DFT results

Task: estimate the r2SCAN meta-GGA result for H trapped at a vacancy in Ru (space group P63/mmc) (H next to 3 Ru).
Answer: d_min(H-Ru) 1.85 Å and H–vacancy distance (vacancy on the nearest ideal Ru site) 1.15 Å